| Crystal | Space group | Method | Bulk modulus B [GPa] |
|---|---|---|---|
| TiCuAl4 | Amm2 | DFT-PBEsol | 113 |